Calculated properties

Calculations on a dilute Ca solute in L12 Cu$_3$Al (Pm$\bar{3}$m) with r2SCAN yield a heat of solution of Ca on Al's site of 1.37 eV, a heat of solution of Ca on Al's site at saturation of 2.05 eV, a change of volume by one atom of Ca on Al's site of 12.6 Å³ and a binding energy of Ca on Al's site with a vacancy of 0.66 eV.